{"compound": "magnesium tin oxide MgSn7O8", "space_group": "Amm2", "method": "rev-vdW-DF2", "lattice constant a [Å]": 7.725, "lattice constant b [Å]": 7.636, "lattice constant c [Å]": 9.632, "density [g/cm³]": 5.747, "mean distance to the nearest neighbour [Å]": 2.162, "mean spacing of the layers [Å]": 4.816}
{"compound": "strontium nickel iridium oxide Sr3NiIrO6", "space_group": "R-3c", "method": "r2SCAN", "lattice constant a [Å]": 9.614, "lattice constant c [Å]": 11.06, "expt.": "a = 9.578, c = 11.132 Å (K4CdCl6 type)"}
{"compound": "orthorhombic copper germanium selenide", "system": "Br on the Se site (next to 2 Cu and 2 Ge), 1/15 substitution", "method": "r2SCAN", "lattice constant a [Å]": 4.057, "lattice constant b [Å]": 11.73, "lattice constant c [Å]": 5.534, "mean distance from the doped site to its 4 nearest neighbours [Å]": 2.768, "change in volume per atom [%]": 1.740}
{"compound": "scandium indium aluminum nitride Sc3InAl4N8", "space_group": "Pm", "system": "O on the N site (site 3 of 8), 6.25% O substitution", "method": "r2SCAN", "lattice constant a [Å]": 7.814, "lattice constant b [Å]": 3.283, "lattice constant c [Å]": 7.821, "mean distance from the doped site to its 4 nearest neighbours [Å]": 2.094, "change in volume per atom [%]": 0.591}
{"compound": "cadmium mercury zinc selenide CdHg2Zn2Se5", "space_group": "Cm", "method": "r2SCAN", "lattice constant a [Å]": 7.282, "lattice constant b [Å]": 4.204, "lattice constant c [Å]": 17.53}
{"compound": "Ga3Al2P3Sb2", "space_group": "Cm", "system": "As on the P site (site 2 of 2), 1/9 substitution", "method": "r2SCAN", "lattice constant a [Å]": 7.011, "lattice constant b [Å]": 20.38, "lattice constant c [Å]": 4.061, "mean distance from the doped site to its 4 nearest neighbours [Å]": 2.475, "change in volume per atom [%]": 0.736}
{"compound": "zirconium zinc silicide Zr2ZnSi", "space_group": "C2", "system": "Nb on the Zr site (next to 3 Si and 4 Zn), 1/14 substitution", "method": "r2SCAN", "lattice constant a [Å]": 3.813, "lattice constant b [Å]": 10.09, "lattice constant c [Å]": 3.780, "mean distance from the doped site to its 7 nearest neighbours [Å]": 2.785, "change in volume per atom [%]": -1.151}
{"compound": "Ti-Ta-Co compound TiTa3Co8", "space_group": "P-4m2", "system": "Sn on the Ta site (next to 12 Co and 4 Ta), 1/6 substitution", "method": "r2SCAN", "lattice constant a [Å]": 4.774, "lattice constant c [Å]": 6.738, "mean distance from the doped site to its 16 nearest neighbours [Å]": 2.858, "change in volume per atom [%]": 0.666}
{"compound": "NbRh", "space_group": "Pmma", "method": "r2SCAN", "lattice constant a [Å]": 13.68, "lattice constant b [Å]": 2.842, "lattice constant c [Å]": 4.831}
{"compound": "SrAsH", "space_group": "P21/m", "method": "r2SCAN", "lattice constant a [Å]": 4.379, "lattice constant b [Å]": 4.778, "lattice constant c [Å]": 6.471}
{"compound": "V4GaSiN2", "space_group": "P-6m2", "system": "Mn on the vanadium site (site 1 of 2), 1/16 substitution", "method": "r2SCAN", "remark": "doubtful", "lattice constant a [Å]": 2.897, "lattice constant c [Å]": 12.50, "mean distance from the doped site to its 3 nearest neighbours [Å]": 2.064, "change in volume per atom [%]": 0.637}
{"compound": "MgCN2 (magnesium cyanamide)", "space_group": "R-3m", "system": "Co on the Mg site, 1/16 substitution", "method": "HSE06", "lattice constant a [Å]": 3.273, "lattice constant c [Å]": 14.09, "mean distance from the doped site to its 6 nearest neighbours [Å]": 2.189, "change in volume per atom [%]": -0.221}
{"compound": "magnesium nickel phosphide Mg3Ni4P4", "space_group": "C2/m", "system": "Al on the Ni site, 1/12 substitution", "method": "r2SCAN", "lattice constant a [Å]": 7.376, "lattice constant b [Å]": 12.29, "lattice constant c [Å]": 3.786, "mean distance from the doped site to its 10 nearest neighbours [Å]": 2.576, "change in volume per atom [%]": 1.875}
{"compound": "Cr2AuSe4", "space_group": "Fd-3m", "system": "P substituting for Se, 12.5% P", "method": "PBEsol", "lattice constant a [Å]": 10.39, "mean distance from the doped site to its 4 nearest neighbours [Å]": 2.349, "change in volume per atom [%]": -2.424}
{"compound": "W2TiSi2C5", "space_group": "R3m", "system": "In on the Si site (site 2 of 2), 1/8 substitution", "method": "r2SCAN", "lattice constant a [Å]": 3.190, "lattice constant c [Å]": 41.41, "mean distance from the doped site to its 4 nearest neighbours [Å]": 2.174, "change in volume per atom [%]": 2.377}
{"compound": "Ge2BiSb3Te8", "space_group": "Cm", "system": "Hg substituting for Sb (site 2 of 3), 1 in 9", "method": "r2SCAN+rVV10", "lattice constant a [Å]": 7.370, "lattice constant b [Å]": 4.242, "lattice constant c [Å]": 27.96, "mean distance from the doped site to its 6 nearest neighbours [Å]": 3.065, "change in volume per atom [%]": -1.096}